InPO4 in I-4; LDA; computed band-gap energy: 3.32 eV [experiment: InPO4 (Cmcm): band gap = 3.8 eV]
BaSr in P63/mmc; PBEsol; electronic density of states near the Fermi level (within about 0.2 eV): 1.343 states/eV per atom; direction-averaged ω_p: 1.977 eV; intraband plasma energy for polarisation parallel to the basal plane: 1.869 eV; unscreened plasma frequency along c: 2.177 eV; product of resistivity and electron mean free path, averaged over directions: 36.38 10⁻¹⁶ Ω m²; resistivity–mean free path product in the basal plane: 42.04 10⁻¹⁶ Ω m²
Au7Cu in Fm-3m; PBEsol; bulk modulus: 173 GPa
K2ScBiTe4 in P2/m; mBEEF; average electron effective mass: 0.27 m_e
LaEuPo2 in P4/mmm; HSE12; computed band-gap energy: 0.00 eV
CoGaSn in F-43m; PBEsol; volume per atom: 16.7 Å^3/atom
K2TeBr4I2 in I4/mmm; PBEsol; directionally averaged hole effective mass (harmonic mean): 0.971 m_e; largest normal-mode wavenumber at the simulation cell's Brillouin-zone center: 193.4 cm-1
Na2CdO2 in I4/mmm; r2SCAN (remark: doubtful); directionally averaged hole effective mass (harmonic mean): 1.825 m_e
CdY2ScN in P4/mmm; r2SCAN+D3(BJ)-ATM; computed band-gap energy: 0.00 eV
Ti6PtAu in Pm-3; PET-MAD-S 1.6 (machine-learned potential); E_f: -0.54 eV per atom
Mg2GeSiN4 in I-4; GW (G0W0 from r2SCAN); computed band-gap energy: 5.08 eV
HgZrF6 in R-3; PET-MAD-S 1.6 (machine-learned potential) (remark: doubtful: it relaxed to a cell whose proportions differ from the given one's by over 8%; without LO-TO splitting); maximum zone-center phonon frequency (no LO-TO splitting): 596 cm-1